Formula, Symmetry, Case, Method, Remark, Result
clean tungsten (110) surface, -, "Mo(CO)6 adsorbed on a full inhibitor layer of N,N-dimethylaniline (bound by PhNMe2 → C8H10N* + ½ H2; 2.0 per nm²), surface cell area 1.48 nm², p = 10 Pa", transition-state theory on rev-vdW-DF2//r2SCAN+rVV10, not checked against measurements; with estimated vibrations, "log10 of the equilibrium fractional coverage of the molecular (non-dissociated) precursor state at 250 °C, ignoring its reactions -11.7"
Ag, Fm-3m, "free-standing 0.78 nm diameter [110] nanowire, 8 atoms per repeat, 300 K, current along the wire", RPBE on rescaled r2SCAN geometries, not checked against measurements, ballistic conductance 5.90 G₀; specific ballistic conductance Gb/A 0.913 ×10¹⁵ S/m²; Sharvin conductance per unit area relative to the bulk value 1.05; σ/σ_bulk (same constant τ) 0.975
insertion reaction Al(CH3)2Cl + SiH2 → Al(SiH2Cl)(CH3)2 in the gas phase, -, -, ωB97M-V//ωB97X-D3(BJ), this method missed its lab check on activation energies, relative enthalpy ΔH of the singlet TS in step 2 of 2 at 298 K (separated reactants as zero) -134.6 kJ/mol
monoclinic Mo2As3, "C2/m, No. 12", "r²SCAN geometry, b < c < a setting", LAK, -, "ρλ product (constant mean free path, from the direction-averaged conductivity) 36.4 ×10⁻¹⁶ Ω m²"